Computed values

At the r²SCAN level, fluorine trapped by the silicon vacancy in trinickel silicide (Ni<sub>3</sub>Si) in Pm-3m, cubic (F coordinated by 12 Ni) (remark: not checked against measurements) shows a ZPE-uncorrected E<sub>bind</sub>(F_i–vacancy) with attraction taken as positive of 2.93 eV.
According to PBEsol on rescaled r²SCAN geometries, fluorine trapped by the iridium vacancy in IrAl in Pm-3m, cubic (F coordinated by 6 Al) (remark: not checked against measurements; the real crystal is probably full of vacancies, unlike this ideal one) has a ZPE-uncorrected E<sub>bind</sub>(F_i–vacancy) with attraction taken as positive of 3.60 eV and an energy released when the vacancy captures an interstitial F atom (positive if exothermic, with r²SCAN zero-point correction) of 3.63 eV.
According to r²SCAN+rVV10 on rescaled r²SCAN geometries, fluorine trapped by the silicon vacancy in titanium disilicide (TiSi<sub>2</sub>) in Fddd, orthorhombic (F coordination: 2 Ti + 1 Si) (remark: not checked against measurements) has a ZPE-uncorrected E<sub>bind</sub>(F_i–vacancy) with attraction taken as positive of 3.09 eV and an energy released when the vacancy captures an interstitial F atom (positive if exothermic, with r²SCAN zero-point correction) of 3.09 eV.
At the r²SCAN level, fluorine trapped by the copper vacancy in copper dialuminide (CuAl<sub>2</sub>) in I4/mcm, tetragonal (F coordinated by 2 Al) (remark: not checked against measurements; a site further from the vacancy may bind it more) shows a ZPE-uncorrected E<sub>bind</sub>(F_i–vacancy) with attraction taken as positive of -0.07 eV and an interstitial F–vacancy binding energy including zero-point energy (positive = attractive) of -0.07 eV.
According to RPBE on rescaled r²SCAN geometries, fluorine trapped by the titanium vacancy in TiAlN<sub>2</sub> in I4<sub>1</sub>/amd, tetragonal (F next to 2 Ti and 5 N and 1 Al, one Al atom moved from its own site to a site of Ti) (remark: not checked against measurements; the lone vacancy reconstructs, with one Al atom moved from its own site to a site of Ti) has a ZPE-uncorrected E<sub>bind</sub>(F_i–vacancy) with attraction taken as positive of 1.09 eV and an energy released when the vacancy captures an interstitial F atom (positive if exothermic, with r²SCAN zero-point correction) of 1.08 eV.
At the r²SCAN on rescaled RPBE geometries level, the F–vacancy complex in cobalt (Co) in Fm-3m, cubic (FM state, F 9-fold coordinated to Co) (remark: not checked against measurements; this functional tends to overestimate metals' moments) shows a ZPE-uncorrected E<sub>bind</sub>(F_i–vacancy) with attraction taken as positive of 2.16 eV and a F–vacancy binding energy (relative to interstitial F, positive for attraction, including RPBE zero-point energy) of 2.19 eV.
At the r²SCAN level, F trapped at a vacancy of Al in ScAl in Pm-3m (F next to 1 Al and 4 Sc) (remark: not checked against measurements) shows a ZPE-uncorrected E<sub>bind</sub>(F_i–vacancy) with attraction taken as positive of 1.37 eV and an interstitial F–vacancy binding energy including zero-point energy (positive = attractive) of 1.36 eV.
At the PBEsol on rescaled r²SCAN geometries level, fluorine trapped by the aluminum vacancy in scandium trialuminide (Al<sub>3</sub>Sc) in Pm-3m, cubic (F coordination: 1 Al + 2 Sc) (remark: not checked against measurements) shows a ZPE-uncorrected E<sub>bind</sub>(F_i–vacancy) with attraction taken as positive of 1.18 eV and an energy released when the vacancy captures an interstitial F atom (positive if exothermic, with r²SCAN zero-point correction) of 1.18 eV.
According to r²SCAN, fluorine trapped by the rhodium vacancy in rhodium aluminide (RhAl) in Pm-3m, cubic (F coordinated by 2 Al) (remark: not checked against measurements) has a ZPE-uncorrected E<sub>bind</sub>(F_i–vacancy) with attraction taken as positive of 2.74 eV and an interstitial F–vacancy binding energy including zero-point energy (positive = attractive) of 2.77 eV.
According to r²SCAN on rescaled RPBE geometries, the F–vacancy complex in nickel (Ni) in Fm-3m, cubic (FM state, F 9-fold coordinated to Ni) (remark: not checked against measurements; this functional tends to overestimate metals' moments) has a ZPE-uncorrected E<sub>bind</sub>(F_i–vacancy) with attraction taken as positive of 2.39 eV and a F–vacancy binding energy (relative to interstitial F, positive for attraction, including RPBE zero-point energy) of 2.44 eV.
According to PBEsol on rescaled r²SCAN geometries, fluorine trapped by the tantalum vacancy in tantalum nitride (TaN) in P-62m, hexagonal (lowest in energy of the symmetry-distinct Ta sites, F coordination: 3 Ta + 6 N) (remark: not checked against measurements) has a ZPE-uncorrected E<sub>bind</sub>(F_i–vacancy) with attraction taken as positive of 1.89 eV and an energy released when the vacancy captures an interstitial F atom (positive if exothermic, with r²SCAN zero-point correction) of 1.90 eV.
At the RPBE on rescaled r²SCAN geometries level, fluorine trapped by the ruthenium vacancy in ruthenium monosilicide (RuSi) in Pm-3m, cubic (F coordination: 3 Si + 1 Ru) (remark: not checked against measurements) shows a ZPE-uncorrected E<sub>bind</sub>(F_i–vacancy) with attraction taken as positive of 2.74 eV and an energy released when the vacancy captures an interstitial F atom (positive if exothermic, with r²SCAN zero-point correction) of 2.77 eV.
At the r²SCAN level, fluorine trapped by the silicon vacancy in titanium monosilicide (TiSi) in Pnma, orthorhombic (F coordinated by 3 Ti) (remark: not checked against measurements) shows a ZPE-uncorrected E<sub>bind</sub>(F_i–vacancy) with attraction taken as positive of 3.58 eV and an interstitial F–vacancy binding energy including zero-point energy (positive = attractive) of 3.60 eV.
At the r²SCAN level, fluorine trapped by the nitrogen vacancy in zirconium nitride (ZrN) in Fm-3m, cubic (F coordinated by 6 Zr) (remark: not checked against measurements) shows a ZPE-uncorrected E<sub>bind</sub>(F_i–vacancy) with attraction taken as positive of 2.89 eV and an interstitial F–vacancy binding energy including zero-point energy (positive = attractive) of 2.95 eV.
At the r²SCAN+rVV10 on rescaled r²SCAN geometries level, the F–vacancy complex in copper (Cu) in Fm-3m, cubic (F coordinated by 12 Cu) (remark: not checked against measurements; it has a very soft mode at the vacancy, so its vibrations are rough) shows an energy released when the vacancy captures an interstitial F atom (positive if exothermic, with r²SCAN zero-point correction) of 2.28 eV.
At the r²SCAN+rVV10 on rescaled r²SCAN geometries level, fluorine trapped by the aluminum vacancy in purple plague (AuAl<sub>2</sub>) in Fm-3m, cubic (F coordinated by 1 Al) (remark: not checked against measurements) shows a ZPE-uncorrected E<sub>bind</sub>(F_i–vacancy) with attraction taken as positive of 0.86 eV.